DFT-r2SCAN predicts that Mo3Rh5 (Cmmm) has an unscreened plasma energy of the conduction electrons of 4.95 eV, a minimum unscreened plasma energy over polarizations of 4.81 eV, a lowest plasmon energy of 9.86 eV, a −ε′/ε″ (633 nm) of 0.29, a solar-weighted absorptance of an optically thick sample of 28 % and a daylight transmittance of a 10 nm film of 9 %. r2SCAN shifted to the HSE06 gap predicts that GdNpOP (Pmc21) has a zero-frequency electronic refractive index of 4.21, a high-frequency dielectric constant of 17.7, an optical constant n at 589 nm of 2.51, a long-wavelength birefringence of 1.417, an optical anisotropy Δn (589 nm) of 0.458 and a photon energy at which the direct absorption coefficient reaches 1 μm⁻¹ of 0.55 eV. DFT-r2SCAN predicts that Cr2P3 (C2/m) has an average Bader charge of Cr of 0.99 e and an average Bader charge of P of -0.66 e. DFT-r2SCAN predicts that InNb6Si (Pm-3) has a Nb 4d electron count per atom (filled states) of 4.3, a normalized first moment of the occupied Nb 4d projected density of states about EF of -1.86 eV, an In 5s electron count per atom (filled states) of 1.0, a normalized first moment of the occupied In 5s projected density of states about EF of -6.67 eV, an In 5p electron count per atom (filled states) of 2.3 and a normalized first moment of the occupied In 5p projected density of states about EF of -2.63 eV. DFT-r2SCAN gives AuCe2OP2 (P-1) a magnetization of 0.19 T. DFT-r2SCAN gives TlCrGeS3 (P21/m) an avg. Bader vol. (Tl) of 30.6 Å³, an avg. Bader vol. (Cr) of 9.8 Å³, an avg. Bader vol. (Ge) of 16.8 Å³ and an avg. Bader vol. (S) of 25.9 Å³. r2SCAN+U predicts that BaCrO6Sb (P312) has a modulus of rigidity (G) of 37.9 GPa, a modulus of elasticity of 101 GPa, a Poisson's ratio (μ) of 0.33, a mass density of 5.11 g/cm³, a B of 85.1 GPa and an elastic anisotropy index Aᵁ of 2.1. DFT-r2SCAN predicts that SrMg6Zn3 (P21/m) has an elastic stiffness C46 of 1.7 GPa.